Computed values

- V2TaHg2S6 (P-1): r²SCAN+rVV10 5d orbital population per Hg atom (occupied states) 10, E_F-referenced center of mass of the occupied Hg 5d partial DOS -6.33 eV, 5d orbital population per Ta atom (occupied states) 3.6, 3d orbital population per V atom (occupied states) 3.7, E_F-referenced center of mass of the occupied V 3d partial DOS -2.45 eV, 3p orbital population per S atom (occupied states) 4.6
- CuP3O8 (C2/m): r²SCAN 3d orbital population per Cu atom (occupied states) 9.7, mean energy of the filled copper 3d states measured from the valence band edge -0.33 eV, 3p orbital population per P atom (occupied states) 0.9, mean energy of the filled phosphorus 3p states measured from the valence band edge -8.83 eV, 2p orbital population per O atom (occupied states) 4.7, mean energy of the filled oxygen 2p states measured from the valence band edge -5.76 eV
- CrNiRb2Se4 (Fddd): r²SCAN+rVV10 4p orbital population per Rb atom (occupied states) 6.0, mean energy of the filled rubidium 4p states measured from the valence band edge -11.00 eV, 3d orbital population per Ni atom (occupied states) 8.6, mean energy of the filled nickel 3d states measured from the valence band edge -2.45 eV, 3d orbital population per Cr atom (occupied states) 5.0, mean energy of the filled chromium 3d states measured from the valence band edge -2.45 eV
- Sn4Ir3NiBa2 (P-4m2): r²SCAN 5s orbital population per Sn atom (occupied states) 1.5, E_F-referenced center of mass of the occupied Sn 5s partial DOS -7.73 eV, 5p orbital population per Sn atom (occupied states) 2.9, E_F-referenced center of mass of the occupied Sn 5p partial DOS -3.16 eV
- Zn3Ga2(SeO3)6 (P21/c): r²SCAN 4p orbital population per Se atom (occupied states) 2.1, mean energy of the filled selenium 4p states measured from the valence band edge -4.89 eV, 2p orbital population per O atom (occupied states) 4.9, mean energy of the filled oxygen 2p states measured from the valence band edge -2.93 eV
- La7Rh5 (C2/m): r²SCAN 5d orbital population per La atom (occupied states) 2.0, E_F-referenced center of mass of the occupied La 5d partial DOS -2.09 eV, 4f orbital population per La atom (occupied states) 0.2, E_F-referenced center of mass of the occupied La 4f partial DOS -2.08 eV, 4d orbital population per Rh atom (occupied states) 8.4, E_F-referenced center of mass of the occupied Rh 4d partial DOS -2.49 eV
- Th3As2N2 (C2/m): r²SCAN 4p orbital population per As atom (occupied states) 3.8, mean energy of the filled arsenic 4p states measured from the valence band edge -1.59 eV, 2p orbital population per N atom (occupied states) 3.8, mean energy of the filled nitrogen 2p states measured from the valence band edge -2.81 eV
- SmRuGe (P4/nmm): r²SCAN 5d orbital population per Sm atom (occupied states) 2.1, E_F-referenced center of mass of the occupied Sm 5d partial DOS -2.17 eV, 4d orbital population per Ru atom (occupied states) 7.4, E_F-referenced center of mass of the occupied Ru 4d partial DOS -2.28 eV, 4s orbital population per Ge atom (occupied states) 1.3, E_F-referenced center of mass of the occupied Ge 4s partial DOS -9.11 eV
- LaRuPdGe2 (I-4m2): r²SCAN 4d orbital population per Pd atom (occupied states) 9.2, E_F-referenced center of mass of the occupied Pd 4d partial DOS -4.11 eV, 4s orbital population per Ge atom (occupied states) 1.3, E_F-referenced center of mass of the occupied Ge 4s partial DOS -9.29 eV, 4p orbital population per Ge atom (occupied states) 2.7, E_F-referenced center of mass of the occupied Ge 4p partial DOS -3.51 eV
- Np3YCs4S8 (R-3m): r²SCAN+rVV10 5p orbital population per Cs atom (occupied states) 6.0, mean energy of the filled cesium 5p states measured from the valence band edge -9.82 eV, 4d orbital population per Y atom (occupied states) 1.7, 6d orbital population per Np atom (occupied states) 1.9, 5f orbital population per Np atom (occupied states) 4.2, mean energy of the filled neptunium 5f states measured from the valence band edge -0.67 eV
- NpNa3S4 (P2/c): r²SCAN 6d orbital population per Np atom (occupied states) 2.6, 5f orbital population per Np atom (occupied states) 3.9, mean energy of the filled neptunium 5f states measured from the valence band edge -1.17 eV, 3p orbital population per S atom (occupied states) 4.7, mean energy of the filled sulfur 3p states measured from the valence band edge -1.88 eV
- YbPb3 (Pm-3m): r²SCAN 5d orbital population per Yb atom (occupied states) 1.8, E_F-referenced center of mass of the occupied Yb 5d partial DOS -4.23 eV, 4f orbital population per Yb atom (occupied states) 13.8, E_F-referenced center of mass of the occupied Yb 4f partial DOS -0.64 eV, 6s orbital population per Pb atom (occupied states) 1.6, E_F-referenced center of mass of the occupied Pb 6s partial DOS -8.55 eV
- Sn3InPt4Y2 (P-4m2): r²SCAN 5p orbital population per In atom (occupied states) 2.2, E_F-referenced center of mass of the occupied In 5p partial DOS -3.64 eV, 5s orbital population per Sn atom (occupied states) 1.3, E_F-referenced center of mass of the occupied Sn 5s partial DOS -8.31 eV, 5p orbital population per Sn atom (occupied states) 2.8, E_F-referenced center of mass of the occupied Sn 5p partial DOS -3.70 eV
- C10H8AgClN2 (C2/c): r²SCAN+rVV10 4d orbital population per Ag atom (occupied states) 9.9, mean energy of the filled silver 4d states measured from the valence band edge -2.07 eV, 2p orbital population per C atom (occupied states) 2.6, mean energy of the filled carbon 2p states measured from the valence band edge -5.95 eV, 2p orbital population per N atom (occupied states) 3.3, mean energy of the filled nitrogen 2p states measured from the valence band edge -5.15 eV
- Ni3Fe (Pmmn): r²SCAN 3d orbital population per Fe atom (occupied states) 6.6, E_F-referenced center of mass of the occupied Fe 3d partial DOS -3.49 eV, 3d orbital population per Ni atom (occupied states) 8.8, E_F-referenced center of mass of the occupied Ni 3d partial DOS -2.40 eV
- Fe4LaSi4 (I4/m): r²SCAN 5d orbital population per La atom (occupied states) 2.3, E_F-referenced center of mass of the occupied La 5d partial DOS -2.93 eV, 4f orbital population per La atom (occupied states) 0.2, E_F-referenced center of mass of the occupied La 4f partial DOS -1.69 eV, 3d orbital population per Fe atom (occupied states) 6.9, E_F-referenced center of mass of the occupied Fe 3d partial DOS -2.70 eV
- GaCuF5 (Immm): r²SCAN+U 3d orbital population per Cu atom (occupied states) 9.1, mean energy of the filled copper 3d states measured from the valence band edge -2.49 eV, 4s orbital population per Ga atom (occupied states) 0.4, mean energy of the filled gallium 4s states measured from the valence band edge -6.29 eV, 4p orbital population per Ga atom (occupied states) 0.5, mean energy of the filled gallium 4p states measured from the valence band edge -3.88 eV
- Am(OH)3 (P63/m): r²SCAN 6d orbital population per Am atom (occupied states) 1.1, mean energy of the filled americium 6d states measured from the valence band edge -4.88 eV, 5f orbital population per Am atom (occupied states) 6.2, mean energy of the filled americium 5f states measured from the valence band edge -0.55 eV, 2p orbital population per O atom (occupied states) 4.9, mean energy of the filled oxygen 2p states measured from the valence band edge -4.45 eV
- La5Pt2N2 (Ima2): r²SCAN+rVV10 2p orbital population per N atom (occupied states) 3.9, E_F-referenced center of mass of the occupied N 2p partial DOS -2.79 eV
- Ba4N2BrCl (R-3m): r²SCAN+rVV10 5p orbital population per Ba atom (occupied states) 5.9, mean energy of the filled barium 5p states measured from the valence band edge -12.62 eV, 2p orbital population per N atom (occupied states) 4.8, mean energy of the filled nitrogen 2p states measured from the valence band edge -0.49 eV, 4p orbital population per Br atom (occupied states) 5.7, mean energy of the filled bromine 4p states measured from the valence band edge -4.14 eV
- InBa2Ge2 (P4/mbm): r²SCAN 5p orbital population per Ba atom (occupied states) 6.0, E_F-referenced center of mass of the occupied Ba 5p partial DOS -13.49 eV, 5s orbital population per In atom (occupied states) 1.4, E_F-referenced center of mass of the occupied In 5s partial DOS -4.96 eV, 5p orbital population per In atom (occupied states) 2.3, E_F-referenced center of mass of the occupied In 5p partial DOS -1.86 eV
- La2IrGa12 (P4/nbm): r²SCAN 4s orbital population per Ga atom (occupied states) 1.0, E_F-referenced center of mass of the occupied Ga 4s partial DOS -6.58 eV, 4p orbital population per Ga atom (occupied states) 2.0, E_F-referenced center of mass of the occupied Ga 4p partial DOS -3.54 eV
- Ni6Pt2Ge (C2/m): r²SCAN 4p orbital population per Ge atom (occupied states) 3.1, E_F-referenced center of mass of the occupied Ge 4p partial DOS -5.13 eV
- ZnRh5Ca2B2 (P4/mbm): r²SCAN 4d orbital population per Rh atom (occupied states) 8.5, E_F-referenced center of mass of the occupied Rh 4d partial DOS -2.49 eV, 3d orbital population per Zn atom (occupied states) 10, E_F-referenced center of mass of the occupied Zn 3d partial DOS -6.77 eV, 2p orbital population per B atom (occupied states) 2.4, E_F-referenced center of mass of the occupied B 2p partial DOS -4.03 eV